First-principles data

crystal  symmetry  system  theory  remark  result  observed
ilmenite-type ZnSiO3  R-3  Sb substituting for Si, 1 in 8  GGA-PBEsol  -  substitution energy 6.41 eV  -
zircon-type YVO4  -  As_V center, substitution level 1/8  GGA-PBEsol  -  substitution energy 3.80 eV  -
laitakarite (Bi4Se3)  -  Te_Se center (3-fold site), substitution level 1/12  r²SCAN+D3(BJ)  -  lattice constant a 4.284 Å; unit-cell edge length c 40.96 Å; average distance from the dopant site to its 3 nearest neighbors 3.051 Å; change in cell volume per atom 1.304 %  -
Hg2Zn2SeTe3  P3m1, no. 156  (11-20)-oriented surface, 6.6 Å thick film  WC  -  valence band maximum below the vacuum level 5.40 eV  -
Ti5Ru8Al3  P2/m  neutral Ru-on-Al antisite (site 1 of 2), 32-atom cell  r²SCAN+SOC  -  N(E) within ~0.4 eV of EF 0.424 states/eV per atom  -
Fe2Co  P-3m1  (10-10) surface, 6.9 Å film  HSE  -  theoretical band gap Eg 0.00 eV  -
MgPd5Ag4  P4/mmm, no. 123  (101)-oriented surface, 12.3 Å thick film  r²SCAN+rVV10  -  N(E) within ~0.2 eV of EF 0.282 states/eV per atom  -
ZrIr2Zn  Fm-3m  Ru substituting for Ir, 1 in 16  LDA  doubtful: it includes the strain energy of another functional's geometry  substitution energy 0.45 eV  -
CuIrS2  P2_1/m, no. 11  -  r²SCAN  doubtful: it includes the strain energy of another functional's geometry  ΔEf -0.38 eV per atom  -
CsLi2H6N3  Cmcm, no. 63  Ge_N center (5-fold site), substitution level 1/12  vdW-DF  -  net spin magnetic moment per cell 1 μ_B; maximum spin magnetic moment on a single atom 0.507 μ_B  -
TiPd2Zn3  P4mm, no. 99  (110)-oriented surface, 9.0 Å thick film  BEEF-vdW  doubtful  N(E) within ~0.2 eV of EF 0.603 states/eV per atom  -
V2O5  P2_1/c, no. 14  N_O center (site 3 of 3), x_N = 10%  HSE06+D3(BJ)  doubtful  theoretical largest gap near EF 1.929 eV  undoped V2O5 (Pmmn): band gap = 2.23 eV